Computed values

r2SCAN meta-GGA run on Cr2FeC in Pnma, #62 finished: net magnetic moment μ = 0.36 μB per atom
r²SCAN+rVV10 run on C8H3ClO3 in P-1 finished: hole effective mass at 2° from the a axis = 1.7 m_e, hole effective mass mh* at 8° from [010] = 25 m_e
r2SCAN meta-GGA run on Sr2NiAu in Amm2 finished: imaginary dielectric function ε2 (interband only) at 3 eV = 7.3, imaginary dielectric function ε2 (interband only) at 5 eV = 2.8
r²SCAN+rVV10 run on AuIn2Te in R-3m, #166 finished: 5d orbital population per Au atom (occupied states) = 9.6, centroid of the occupied Au 5d PDOS (EF = 0) = -4.67 eV, 5s orbital population per In atom (occupied states) = 1.4, centroid of the occupied In 5s PDOS (EF = 0) = -4.85 eV, 5p orbital population per In atom (occupied states) = 1.7, 5s orbital population per Te atom (occupied states) = 1.7